{"formula": "SrNdAuTe3", "sg": "Cmcm", "xc": "HSE06", "remark": "4f levels left out", "computed direct gap Eg^dir [eV]": 1.36, "computed Eg (with SOC) [eV]": 0.97, "computed smallest direct gap including spin–orbit coupling (SOC) [eV]": 1.16}
{"formula": "C15H16O2", "sg": "P21", "xc": "r²SCAN+rVV10", "computed direct gap Eg^dir [eV]": 3.56}
{"formula": "GeSb₄Se₇", "sg": "P3̄m1, no. 164", "xc": "HSE06", "computed direct gap Eg^dir [eV]": 0.39, "computed Eg (with SOC) [eV]": 0.27, "computed smallest direct gap including spin–orbit coupling (SOC) [eV]": 0.27}
{"formula": "Ag₃RhF₈", "sg": "C222, no. 21", "xc": "HSE06", "computed direct gap Eg^dir [eV]": 0.41}
{"formula": "PbMgCdF₆", "sg": "P3̄1c, no. 163", "xc": "HSE06", "computed direct gap Eg^dir [eV]": 5.86, "computed Eg (with SOC) [eV]": 5.36, "computed smallest direct gap including spin–orbit coupling (SOC) [eV]": 5.59}
{"formula": "BaTiOF₄", "sg": "Pbcm, no. 57", "xc": "HSE06", "computed direct gap Eg^dir [eV]": 5.19, "computed Eg (with SOC) [eV]": 5.19}
{"formula": "half-Heusler LiCdSb", "xc": "HSE06", "computed direct gap Eg^dir [eV]": 1.05, "computed Eg (with SOC) [eV]": 0.82, "computed smallest direct gap including spin–orbit coupling (SOC) [eV]": 0.82}
{"formula": "brannerite-type CuV₂O₆", "sg": "C2/m, no. 12", "xc": "r2SCAN", "computed direct gap Eg^dir [eV]": 1.24}
{"formula": "RbPbVBr₆", "sg": "C2, no. 5", "xc": "HSE06", "computed direct gap Eg^dir [eV]": 2.15, "computed Eg (with SOC) [eV]": 2.11}
{"formula": "Rb₂LiAlBr₆", "sg": "P3̄m1, no. 164", "xc": "HSE06", "computed direct gap Eg^dir [eV]": 4.34, "computed Eg (with SOC) [eV]": 4.31}
{"formula": "C₁₆H₁₇BrO₄", "sg": "P2₁, no. 4", "xc": "HSE06", "computed direct gap Eg^dir [eV]": 4.41, "computed Eg (with SOC) [eV]": 4.41}
{"formula": "LiSiH6I", "sg": "P1", "xc": "HSE06", "computed direct gap Eg^dir [eV]": 5.88, "computed Eg (with SOC) [eV]": 5.55, "computed smallest direct gap including spin–orbit coupling (SOC) [eV]": 5.74}
{"formula": "RbCdInP2", "sg": "C2/m", "xc": "HSE06", "computed direct gap Eg^dir [eV]": 1.22, "computed Eg (with SOC) [eV]": 1.19}
{"formula": "C₂₄H₂₆N₆O₄", "sg": "P1̄, no. 2", "xc": "HSE06", "computed direct gap Eg^dir [eV]": 4.06, "computed Eg (with SOC) [eV]": 4.02}
{"formula": "CsYGe₂Cl₈", "sg": "P1̄, no. 2", "xc": "r²SCAN+rVV10", "computed direct gap Eg^dir [eV]": 3.67}
{"formula": "Ba₈V₇O₂₂", "sg": "C2/m, no. 12", "xc": "HSE06", "computed direct gap Eg^dir [eV]": 2.18}
{"formula": "TlCu(BF₄)₂", "sg": "R3̄, no. 148", "xc": "HSE06", "computed direct gap Eg^dir [eV]": 3.77, "computed Eg (with SOC) [eV]": 3.51, "computed smallest direct gap including spin–orbit coupling (SOC) [eV]": 3.51}
{"formula": "Ca2PuZrN4", "sg": "P2/m", "xc": "r2SCAN", "computed direct gap Eg^dir [eV]": 0.55, "computed Eg (with SOC) [eV]": 0.27}
{"formula": "MgSnO₃", "sg": "I4/mcm, no. 140", "xc": "GW (G0W0@r²SCAN)", "computed direct gap Eg^dir [eV]": 4.23, "QP weight at the VBM": 0.77, "QP renormalization factor Z_CBM": 0.84, "computed Eg (with SOC) [eV]": 3.95, "computed smallest direct gap including spin–orbit coupling (SOC) [eV]": 4.22, "measured": "MgSnO3 (phase not stated): optical gap 3.38 eV (film, direct allowed, spray-deposited from 1:1 Mg:Sn solution, annealed at 500 C, Tauc plot)"}
{"formula": "Cs6PdSb2", "sg": "R-3m", "xc": "HSE06", "computed direct gap Eg^dir [eV]": 0.74, "computed Eg (with SOC) [eV]": 0.37, "computed smallest direct gap including spin–orbit coupling (SOC) [eV]": 0.58}
{"formula": "AgSbSe₂", "sg": "C2/c, no. 15", "xc": "HSE06", "computed direct gap Eg^dir [eV]": 1.47, "computed Eg (with SOC) [eV]": 1.04, "computed smallest direct gap including spin–orbit coupling (SOC) [eV]": 1.43, "measured": "AgSbSe2 (Fm-3m): band gap 0.58 eV (298 K)"}
{"formula": "TlAcOBr₂", "sg": "P4/nmm, no. 129", "xc": "r²SCAN+rVV10", "computed direct gap Eg^dir [eV]": 2.46, "computed Eg (with SOC) [eV]": 2.31}
{"formula": "neltnerite (CaMn₆SiO₁₂)", "xc": "HSE06", "computed direct gap Eg^dir [eV]": 2.31}
{"formula": "BiInSeS2", "sg": "P21/m", "xc": "r²SCAN+rVV10", "computed direct gap Eg^dir [eV]": 1.57, "computed Eg (with SOC) [eV]": 1.06}